Task: estimate the HSE06 hybrid DFT result for a pair made of a fluorine atom occupying an oxygen lattice site and a calcium atom occupying a hafnium lattice site in m-HfO2 (charge 0, spin 1/2, on the O site with 3 Hf at a mean 2.08 Å, about C1 symmetry, nucleus: Hf with 7 O at 2.04 to 2.24 Å, 3.19 Å from the atom with the most spin) (remark: this charge is never the stable one; the isotropic part lacks core polarization).
Answer: isotropic ¹⁷⁷Hf hyperfine coupling a -5.84 MHz and axial ¹⁷⁷Hf hyperfine coupling b (A∥ = a + 2b) -0.24 MHz